DFT results

[PET-MAD-S 1.6+D3(BJ) (machine-learned potential)] AgCuAl2S4 (I-42m): volume = 19 Å³ per atom
[DFT (PBEsol)] V12Mo2SiGe (Fm-3): volume = 13 Å³ per atom